When the reaction Ni(iPr-dad)* → Ni* + iPr-dad* on Ni/Si-terminated NiSi(010) (axes b < a < c) (iPr-dad: 1,4-diisopropyl-1,4-diazabutadiene) is calculated with harmonic transition-state theory on rev-vdW-DF2 (remark: this method missed its lab check on barriers), the log10 of the backward rate constant in s⁻¹ (300 °C, per site at unit coverages) is 7.8.
We ran harmonic transition-state theory on rev-vdW-DF2 on the reaction BH2N(C(CH3)(NCH3))(CH3)* → BHN(C(CH3)(NCH3))(CH3)* + H* on Ru(10-11) (remark: this method missed its lab check on barriers) and found that its log10 of the backward rate constant in s⁻¹ (300 °C, per site at unit coverages) is 8.6 and its log10 of the reaction probability per collision from the gas (300 °C) is 0.0.
When the reaction AlH2* + NiCl2* → AlH2Cl* + NiCl* on Al-terminated NiAl(100) is calculated with harmonic transition-state theory on r2SCAN+rVV10//rev-vdW-DF2 (remark: the same calculation in rev-vdW-DF2 missed its lab check on barriers; a lower minimum than the products' lies just after the saddle), the log10 of the backward rate constant in s⁻¹ (300 °C, per site at unit coverages) is 10.0.
When splitting of molecularly adsorbed I2 into 2 I adatoms on Co/Si-terminated CoSi2(110) is calculated with harmonic transition-state theory on RPBE//rev-vdW-DF2 (remark: no saddle, as the path falls straight to the products; a reactant or product has no intact minimum), the log10 of the backward rate constant in s⁻¹ (300 °C, per site at unit coverages) is -0.3.
When the reaction MoHCp(CO)* → MoH(Cp)* + CO* on Mo(110) is calculated with harmonic transition-state theory on optB88-vdW//rev-vdW-DF2 (remark: the same calculation in rev-vdW-DF2 missed its lab check on barriers; an adsorbate's ring lies on the surface, and has nearly left its metal; only an estimate, as no saddle converged), the log10 of the backward rate constant in s⁻¹ (300 °C, per site at unit coverages) is 10.4.
When SiH3CH3(a) → SiH2CH3(a) + H(a) on Si-terminated Mo3Si(110) predosed to a coverage of 11.1 C atoms/nm² (slab area 1.35 × 10⁻¹⁴ cm² per cell) is calculated with harmonic transition-state theory on r2SCAN+rVV10//rev-vdW-DF2 (remark: the same calculation in rev-vdW-DF2 missed its lab check on clean surfaces' barriers; the surface itself rearranges; the layer rearranges into a lower form than its reference; the layer has a lower arrangement that the search missed; counts from the reactant's rearranged layer; may include a further rebuilding of the surface), the log10 of the backward rate constant in s⁻¹ (300 °C, per site at unit coverages) is 1.8.
We ran harmonic transition-state theory on r2SCAN+rVV10//rev-vdW-DF2 on the reaction NH2* + O* → NH* + OH* on Ir(100) (remark: the same calculation in rev-vdW-DF2 missed its lab check on barriers) and found that its log10 of the backward rate constant in s⁻¹ (300 °C, per site at unit coverages) is 11.0.
We ran harmonic transition-state theory on rev-vdW-DF2 on the reaction H2* + F* → HF* + H* on Rh(111) precovered with 11.9 F per nm² (1.01 nm² cell) (remark: this method missed its lab check on clean surfaces' barriers; an adsorbed state may be short-lived) and found that its log10 of the backward rate constant in s⁻¹ (300 °C, per site at unit coverages) is -3.0.
We ran harmonic transition-state theory on RPBE//rev-vdW-DF2 on the SiH3SiH2SiH2–H bond-breaking step Si3H8* → SiH3SiH2SiH2* + H* on Si-terminated NbSi2(10-12) with 7.8 CH3 nm⁻² preadsorbed (slab area 1.53 × 10⁻¹⁴ cm² per cell) (remark: the surface itself rearranges; an adsorbed state may be short-lived; may include a further rebuilding of the surface; getting through the layer probably has a higher barrier) and found that its log10 of the backward rate constant in s⁻¹ (300 °C, per site at unit coverages) is 10.3.
When the reaction IrCl* → Ir* + Cl* on Al/Ir-terminated IrAl(110) precovered with 6.8 Al(CH3) per nm² (1.02 nm² cell) is calculated with harmonic transition-state theory on r2SCAN+rVV10//rev-vdW-DF2 (remark: the same calculation in rev-vdW-DF2 missed its lab check on clean surfaces' barriers; the layer rearranges into a higher form than its reference, and a lower one may exist; an adsorbed state may be short-lived; only an estimate, as no saddle converged), the log10 of the backward rate constant in s⁻¹ (300 °C, per site at unit coverages) is 11.0.
We ran harmonic transition-state theory on rev-vdW-DF2 on the elementary step MoOCl4* + SiCl3* → MoOCl3* + SiCl4* on Si-terminated Mo5Si3(110) (remark: this method missed its lab check on barriers; a bond is so stretched that an adsorbate may be little more than its pieces; the barrier may be too low, as DFT didn't follow the whole path; a much lower path may exist) and found that its log10 of the backward rate constant in s⁻¹ (300 °C, per site at unit coverages) is 4.3.
We ran harmonic transition-state theory on optB88-vdW//rev-vdW-DF2 on the TiSi2(131) surface step SiFI3(ad) → SiI3(ad) + F(ad) (Strukturbericht C54, Si/Ti-terminated, cell edges a < b < c) (remark: the same calculation in rev-vdW-DF2 missed its lab check on barriers; the path may rise further; it probably has a faster way to split; only an estimate, as no saddle converged) and found that its log10 of the backward rate constant in s⁻¹ (300 °C, per site at unit coverages) is -3.2 and its log10 of the reaction probability per collision from the gas (300 °C) is 0.0.
We ran harmonic transition-state theory on r2SCAN+rVV10//rev-vdW-DF2 on the reaction TiCp2* + H* → Ti(Cp)* + CpH* on Si-terminated TiSi(210) (axes b < c < a) (remark: the same calculation in rev-vdW-DF2 missed its lab check on barriers; the path may rise further; only an estimate, as no saddle converged) and found that its log10 of the backward rate constant in s⁻¹ (300 °C, per site at unit coverages) is 1.8.
When the reaction SiH4* + Cl* → SiH3* + HCl* on Si-terminated IrSi(011) (axes b < a < c) precovered with 8.9 Cl per nm² (slab area 1.57 × 10⁻¹⁴ cm² per cell) is calculated with harmonic transition-state theory on rev-vdW-DF2 (remark: this method missed its lab check on clean surfaces' barriers; DFT didn't follow the whole path; may be too fast, as any rise to the separated fragments isn't counted), the log10 of the backward rate constant in s⁻¹ (300 °C, per site at unit coverages) is -1.3.
We ran harmonic transition-state theory on rev-vdW-DF2 on Si3H8(ads) → SiH3SiH2SiH2(ads) + H(ads) on iPr-dad-precovered (0.6 nm⁻²) Co/Si-terminated CoSi(100) (1.56 nm² cell, iPr-dad: 1,4-diisopropyl-1,4-diazabutadiene) (remark: this method missed its lab check on clean surfaces' barriers; an adsorbed state may be short-lived) and found that its log10 of the backward rate constant in s⁻¹ (300 °C, per site at unit coverages) is 6.1.
When the reaction Hf(MeCp)2(NH)* → Hf(MeCp)(NH)* + (MeCp)* on Hf/N-terminated HfN(100) is calculated with harmonic transition-state theory on optB88-vdW//rev-vdW-DF2 (remark: the same calculation in rev-vdW-DF2 missed its lab check on barriers), the log10 of the backward rate constant in s⁻¹ (300 °C, per site at unit coverages) is 8.8.
When the reaction Hf(CH3O)(MeCp)2(CH3)* → Hf(CH3O)(MeCp)(CH3)* + (MeCp)* on Si-terminated HfSi(210) (axes b < c < a) is calculated with harmonic transition-state theory on RPBE//rev-vdW-DF2 (remark: DFT didn't follow the whole path), the log10 of the backward rate constant in s⁻¹ (300 °C, per site at unit coverages) is -4.8 and the log10 of the reaction probability per collision from the gas (300 °C) is -18.0.
We ran harmonic transition-state theory on r2SCAN+rVV10//rev-vdW-DF2 on the elementary step AlHCl2* + * → AlHCl* + Cl* on Co(0001) (remark: the same calculation in rev-vdW-DF2 missed its lab check on barriers; the saddle has no imaginary mode on a rigid slab) and found that its log10 of the backward rate constant in s⁻¹ (300 °C, per site at unit coverages) is 11.1.
When the reaction CH2C(CH)N* → CH2CN* + CH* on Al/Cu-terminated η2-CuAl(001) (axes b < c < a) is calculated with harmonic transition-state theory on RPBE//rev-vdW-DF2, the log10 of the backward rate constant in s⁻¹ (300 °C, per site at unit coverages) is -2.3.
We ran harmonic transition-state theory on optB88-vdW//rev-vdW-DF2 on the reaction EtCpH* → (EtCp)* + H* on Si-terminated NiSi2(111) precovered with 13.0 Si per nm² (1.15 nm² cell, EtCpH: 1-ethylcyclopentadiene) (remark: the same calculation in rev-vdW-DF2 missed its lab check on clean surfaces' barriers; the surface itself rearranges; the layer rearranges into a higher form than its reference, and a lower one may exist; the barrier may be too high, as the path starts above the reactants' lowest state) and found that its log10 of the backward rate constant in s⁻¹ (300 °C, per site at unit coverages) is 4.2.
When the reaction Al(CH3)3* → Al(CH3)2* + CH3* on Al-terminated Al3Ti(110) precovered with 17.9 Ti per nm² (1.4 nm² cell) is calculated with harmonic transition-state theory on rev-vdW-DF2 (remark: this method missed its lab check on clean surfaces' barriers; the surface itself rearranges; the program warned about an electronic state; the layer rearranges into a lower form than its reference; no saddle was found on the path), the log10 of the backward rate constant in s⁻¹ (300 °C, per site at unit coverages) is 2.6.
We ran harmonic transition-state theory on RPBE//rev-vdW-DF2 on SiH2Cl2* dissociating to SiHCl2* and H* on δ-Ni2Si(100) (b < a < c), Ni-terminated and precovered with 22.9 Ni/nm² (slab area 1.05 × 10⁻¹⁴ cm² per cell) (remark: the saddle is mainly another motion than the bond's breaking) and found that its log10 of the backward rate constant in s⁻¹ (300 °C, per site at unit coverages) is -4.1 and its log10 of the reaction probability per collision from the gas (300 °C) is -4.9.
When the reaction Si3H8* → SiH3SiH2* + SiH3* on Ru/Si-terminated CsCl-type RuSi(110) precovered with 14.4 Si per nm² (slab area 0.97 × 10⁻¹⁴ cm² per cell) is calculated with harmonic transition-state theory on rev-vdW-DF2 (remark: this method missed its lab check on clean surfaces' barriers; the surface itself rearranges), the log10 of the backward rate constant in s⁻¹ (300 °C, per site at unit coverages) is -2.3.
We ran harmonic transition-state theory on r2SCAN+rVV10//rev-vdW-DF2 on the reaction Al(CH3)3* → Al(CH3)2* + CH3* on Al-terminated RuAl(100) precovered with 1.9 chd per nm² (1.61 nm² cell, chd: 1,3-cyclohexadiene) (remark: the same calculation in rev-vdW-DF2 missed its lab check on clean surfaces' barriers; the program warned about an electronic state) and found that its log10 of the backward rate constant in s⁻¹ (300 °C, per site at unit coverages) is 6.3.
We ran harmonic transition-state theory on rev-vdW-DF2 on the reaction SiH2Cl2* → SiH2Cl* + Cl* on Sc/Si-terminated ScSi(010) (axes c < a < b) (remark: this method missed its lab check on barriers; it probably has a faster way to split; no saddle was found on the path) and found that its log10 of the backward rate constant in s⁻¹ (300 °C, per site at unit coverages) is 5.5.
We ran harmonic transition-state theory on RPBE//rev-vdW-DF2 on the reaction COH* → OH* + C* on Al-terminated D023-ZrAl3(110) and found that its log10 of the backward rate constant in s⁻¹ (300 °C, per site at unit coverages) is -4.7.
We ran harmonic transition-state theory on rev-vdW-DF2 on Si2H6(a) → SiH3SiH2(a) + H(a) on Si-terminated t-MoSi2(112) predosed to a coverage of 7.3 O atoms/nm² (slab area 1.24 × 10⁻¹⁴ cm² per cell) (remark: this method missed its lab check on clean surfaces' barriers; the surface itself rearranges; the layer rearranges into a lower form than its reference; counts from the reactant's rearranged layer; may include a further rebuilding of the surface; a lower path may have been missed) and found that its log10 of the backward rate constant in s⁻¹ (300 °C, per site at unit coverages) is 6.7.
We ran harmonic transition-state theory on optB88-vdW//rev-vdW-DF2 on the reaction SiH2Cl2* → SiH2Cl* + Cl* on Si-terminated PtSi(011) (axes b < a < c) precovered with 6.3 Cl per nm² (1.58 nm² cell) (remark: the same calculation in rev-vdW-DF2 missed its lab check on clean surfaces' barriers; the layer rearranges into a higher form than its reference, and a lower one may exist; the surface itself rearranges; the barrier may be too high, as the path starts above the reactants' lowest state) and found that its log10 of the backward rate constant in s⁻¹ (300 °C, per site at unit coverages) is -1.3.